| Formula | Space group | System | Functional | Remark | Result |
|---|---|---|---|---|---|
| Q³ α-cristobalite SiO$_{2}$(101) surface (4.9 SiOH nm⁻²) | - | band of the O-H stretch of OH bonded to Si (the lower in wavenumber of 2 such; one mode per cell) at the reacting site after the step O-H* + SiH2I2 → O-SiH2I* + HI, 1.6 nm² cell | r2SCAN+rVV10 | the product may have lower forms | average length of the stretching bonds 0.967 angstrom; axial component of the bond's Cartesian interatomic force constant 46.8 eV/Å² |
| bare Mo(110) | - | reaction [C4H9O3P]H* + Mo(NtBu)2(NMe2)2 → [C4H9O3P]Mo(NtBu)2(NMe2)* + HNMe2 (Mo(NtBu)2(NMe2)2 = bis(tert-butylimido)bis(dimethylamido)molybdenum) at a full inhibitor layer of butylphosphonic acid (bound by BuPO3H2 → PC4H10O3* + ½ H2; 5.9 per nm²), 1.54 nm² cell, gas at 10 Pa | transition-state theory on optB88-vdW//r2SCAN+rVV10 | not checked against measurements; from a constrained structure, not a true saddle; the final products' energy is unknown; with estimated vibrations | common logarithm of the net per-site reaction rate in s⁻¹ at 150 °C, competition from other reactions ignored -70.3; common logarithm of the net per-site reaction rate in s⁻¹ at 250 °C, competition from other reactions ignored -58.1; common logarithm of the net per-site reaction rate in s⁻¹ at 350 °C, competition from other reactions ignored -49.8 |
| SiF$_{2}$I$_{2}$ on Ni-terminated δ-Ni$_{2}$Si(100), indexed with b < a < c | - | - | detailed balance with unit sticking on rev-vdW-DF2 | this method missed its lab check on binding energies | log10 of the desorption rate constant in s⁻¹ at 200 °C 2.6; log10 of the desorption rate constant in s⁻¹ at 300 °C 5.1; log10 of the desorption rate constant in s⁻¹ at 400 °C 6.8 |
| COH(ads) → OH(ads) + C(ads) on mixed-terminated (Al/Co) CoAl(110) | - | - | RPBE//rev-vdW-DF2 | not checked against measurements | reaction energy E$_{rxn}$, non-interacting separate adsorbates 0.13 eV |
| monoclinic (P21/c) Hf0.5Zr0.5O2 with Nb on 12.5% of the cation sites and N on 6.25% of the anion sites | - | stress-free, one quasi-random Hf14Zr14Nb4O60N4 cell | r2SCAN+rVV10 | - | mean net Bader charge of Nb 2.76 e; mean net Bader charge of Hf 2.71 e; mean net Bader charge of Zr 2.67 e; mean net Bader charge of O -1.34 e; mean net Bader charge of N -1.57 e |
| the gas-phase dissociative electron attachment e⁻ + BMe(NMe2)2 → BMe(NMe2) + NMe2⁻ | - | - | PBE0-D3(BJ)//ωB97X-D3(BJ) | not checked against measurements | reaction threshold energy from thermochemistry at 0 K 4.05 eV |
| amorphous In-Ga-Zn oxide (In:Ga:Zn = 1:1:2) | - | O atom (bonded to 1 In and 3 Zn; 3.15 Å from the defect) at an O vacancy (charge 0; the missing O was bonded to 1 Ga and 3 Zn; nearest metals Ga at 1.4 Å, Zn at 1.7 Å, Zn at 2.0 Å, Zn at 2.2 Å and In at 2.9 Å) | HSE06 on r2SCAN geometries | such values missed their lab check; a learned potential made the glass | ¹⁷O QCC (C_Q) 2.12 MHz |
| otherwise H-terminated 4H-SiC(0001) with bilayer steps | - | reaction SiH2Cl2(g) → SiHCl2* + H* (dissociative adsorption; SiHCl2 goes to the C atom and H to the Si atom) at an atom of a step's edge and the lower terrace's nearest (bare C and bare Si), 2.62 nm² cell | r2SCAN+rVV10 | - | d_Si-C (new bond, final state) 1.90 angstrom; d_H-Si (new bond, final state) 1.48 angstrom |
| CH$_{3}$* on Si-terminated TiSi$_{2}$(021) (C49 phase, cell with a < c < b) | - | - | detailed balance with unit sticking on RPBE//rev-vdW-DF2 | the same calculation in rev-vdW-DF2 missed its lab check on binding energies | log10 of the desorption rate constant in s⁻¹ at 200 °C -5.2; log10 of the desorption rate constant in s⁻¹ at 300 °C -1.4; log10 of the desorption rate constant in s⁻¹ at 400 °C 1.2 |
| rutile TiO2 | - | (100) film at 0% biaxial strain, space group P42/mnm | r2SCAN+rVV10 | not checked against measurements | average Ti bond length 1.954 angstrom; minimum bond length around Ti 1.945 angstrom; effective number of neighbours coordinating titanium 6; greatest distance of any Ti atom from its ideal site 0.00 angstrom; greatest distance of any O atom from its ideal site 0.00 angstrom |
| In4 Li5 | #164 | r2SCAN structure | r2SCAN+SOC + Boltzmann transport with a constant mean free path | the same calculation in r2SCAN missed its lab check | apparent carrier concentration from the magnitude of the mean Hall coefficient at 295 K 0.809 ×10²² cm⁻³; 295 K Hall mobility per nm of MFP 3.13 cm²/Vs |
| GeH(GeH$_{3}$)F-H + HO$_{2}$⁻ reaction (aqueous Ge–H oxidation, Ge cluster model) | - | 3 further explicit waters, etchant at 1 mol/L, multistep oxidation | PBE0-D3(BJ)/SMD//B3LYP-D4 | this method missed its lab check; the change with temperature is unreliable; ωB97M-V's barriers for Ge and SiGe are far above those from measured etch rates | log10 of the reaction rate per bond in 1/s from the Eyring equation at 80 °C with 1 M etchant -2.3 |
| InGaZnO$_{4}$ (amorphous, low density, 5.24 g/cm³) | - | Ga atom (bonded to 4 O; 3.42 Å from the defect) at interstitial H (charge -1; as H on metal; nearest metals Ga at 1.6 Å, In at 2.7 Å, Ga at 2.7 Å, Ga at 2.9 Å and Zn at 2.9 Å) | DFT-r2SCAN | such values missed their lab check; a learned potential made the glass; usually not the lowest form at this charge | ⁷¹Ga NMR quadrupolar coupling parameter C_Q -7.4 MHz; asymmetry η$_{Q}$ of the quadrupole coupling tensor 0.17 |
| aqueous equilibrium [Au(H2O)2]⁺ + SO3²⁻ ⇌ [Au(SO3)(H2O)]⁻ + H2O | - | ligand, in any protonation state: sulfite | PBE0-D3(BJ)/SMD//B3LYP-D4 with 12 explicit outer waters | the same calculation in ωB97M-V/SMD missed its lab check; the method's mean absolute error on like measurements is 2.2 log units | log10 of the association constant at 25 °C 19.3 |
| InP (F-43m) at a substitutional Cd doping level of 3.1×10²⁰ cm⁻³ (In-site dopant fraction x = 1.56%) | - | periodic array of neutral dopants, at the undoped r2SCAN+rVV10 lattice, no spin-orbit coupling | TASK on r2SCAN geometries | the same calculation in HSE06 missed its lab check | calculated doping-induced band gap change between the host-like band edges -0.028 eV |
| the reaction acac* + NH3* → Hacac* + NH2* on Rh(211) | - | Hacac: acetylacetone (enol), acac: acetylacetonate | harmonic transition-state theory on rev-vdW-DF2 | this method missed its lab check on barriers; a lower minimum lies just before the saddle | log10 of the forward rate constant in s⁻¹ at 200 °C, per site at unit coverages 2.5; log10 of the forward rate constant in s⁻¹ at 300 °C, per site at unit coverages 4.0; log10 of the forward rate constant in s⁻¹ at 400 °C, per site at unit coverages 5.1 |
| amorphous mixed oxide of indium, gallium and zinc in the atomic proportions 4:2:3 | - | O atom (bonded to 2 In, 1 Ga and 1 Zn; 3.08 Å from the defect) at an O vacancy (charge 0; the missing O was bonded to 1 In, 1 Ga and 2 Zn; nearest metals Ga at 1.7 Å, Zn at 1.9 Å, Zn at 2.0 Å, In at 2.9 Å and Ga at 3.2 Å) | DFT-r2SCAN | such values missed their lab check; a learned potential made the glass; the sign means little, as η is near 1 | ¹⁷O QCC (C_Q) -2.70 MHz; asymmetry η$_{Q}$ of the quadrupole coupling tensor 0.90 |
| β-Si3N4(0001) with 6.0 NH2 and 6.0 NH per nm² | - | etch step (*N)2(*NH)SiF + H2O(g) → (*N)2SiF(OH)···*NH2 (H2O adding across the Si-N back bond (to *NH); biaxially strained by +4%), 1.62 nm² cell | r2SCAN+rVV10 | not checked against measurements | energy change on adsorption of the intact reactant (negative if bound) -0.44 eV; energy change on forming the product from the separated reactants 0.41 eV |
| EtCOOH adsorbed on bare CoSi2(111), ending in a Si-Co-Si trilayer | - | coverage 0.91 per nm², intact | vdW-DF2 | not checked against measurements; at best metastable, as a reacted form is lower in r2SCAN+rVV10 | ΔE$_{ads}$ (negative means binding) -0.40 eV |
| a free-standing (111) film of 5 cation layers cut from cubic (fluorite, Fm-3m) CeO2 | - | with 7 H2O taken up on each face per 51 Å² cell | r2SCAN+rVV10 | not checked against measurements; some molecules are loosely bound and turn easily; sensitive to the arrangement of H | abs. face-to-face vacuum-level offset 0.00 eV; ionisation energy minus that of the adsorbate-free film (taken from the bulk valence band edge, mean of both sides) -0.68 eV |
| Al2 Cu1 | #140 | N interstitial | DFT-r2SCAN | - | relaxation volume V$_{rel}$ calculated with a supercell of 192 lattice sites 6.9 Å^3; shortest defect–Al distance 1.89 angstrom |
| amorphous SiOCN with 11% H (modelled as Si40O40N18C10H14) | - | reaction Si-C + H2 → Si-H + H-C of one molecule with one Si-C bond, at one 1.83 Å bond picked as typical, with the attacked Si bonded to 1 O, 1 N and 2 C, and the leaving C to 4 Si at angles of 105°, 107° and 117° to the bond, before the molecule comes | r2SCAN+rVV10 | the glass is a bond-switching model | Bader effective charge of the Si being attacked 2.99 e; Bader charge on the leaving C atom -2.84 e |
| Cl-covered Ta(110) (3.3 Cl atoms per nm² on the terrace) | - | etch step *TaO + *Cl → TaOCl(g) (the Ta is an adatom, and takes Cl from the terrace), 1.23 nm² cell | RPBE//r2SCAN+rVV10 | not checked against measurements; a higher saddle may lie on the way; its electronic state is in doubt; the open-shell product is less sure | overall barrier height with desorption, max(E$_{j}$ − E$_{i}$) for state j after state i 4.21 eV |
| non-crystalline Ga-Zn oxide of metal composition Ga:Zn = 1:2 | - | O atom (bonded to 1 Ga and 3 Zn at 1.84 to 2.04 Å), defect-free, quenched sample 1 | LAK on r2SCAN geometries | such values missed their lab check; a learned potential made the glass; the sign means little, as η is near 1 | ¹⁷O QCC (C_Q) 1.92 MHz |